Computed values

DFT (r2SCAN) predicts that the Ag₂MgGeO₄(101) surface (#7) (remark: may be polar) has a surface energy of 0.91 J/m2.
DFT (r2SCAN) predicts that the (111) surface of Ca2V3O8 (C2/m) has a surface energy of 0.84 J/m2.